Computed values

4H-silicon carbide [P63mc], tungsten in an interstitial position, 4H polytype, charge +1, spin 1/2, about C3v symmetry, nucleus: C with 4 Si at 1.82 to 2.05 Å and 1 W at 2.19 Å, 2.19 Å from the atom with the most spin, mean of 3 alike
functional: HSE06
isotropic ¹³C hyperfine coupling a: 0.10 MHz
axial ¹³C hyperfine coupling b (A∥ = a + 2b): 5.45 MHz
net spin on the atom (in its Voronoi cell): 0.066 electrons
net s spin on the atom (in its PAW sphere): 0.001 electrons
net p spin on the atom (in its PAW sphere): 0.027 electrons

diamond (carbon), substitutional nitrogen impurity adjacent to hydrogen in an interstitial position, charge +1, spin 1/2, about C3v symmetry, nucleus: C with 1 H at 1.20 Å and 3 C at 1.48 Å, with the most spin
functional: r2SCAN on HSE06 geometries
remark: in a test radical the isotropic part was over 25% off the all-electron value
isotropic ¹³C hyperfine coupling a: 115 MHz
axial ¹³C hyperfine coupling b (A∥ = a + 2b): 66.3 MHz